Simulation summary

crystal & symmetry & system & functional & remark & result & experiment \\
\hline
SbGaSe2Te & R3m & sheet, 1 layer & PBE+D3(BJ) & doubtful & EA 4.3 eV & - \\
Au & Fm-3m & (111) surface, 7.1 Å film & PBEsol+D3(BJ) & - & work function φ 5.3 eV & work function = 5.3 eV (single crystal, (111) face) \\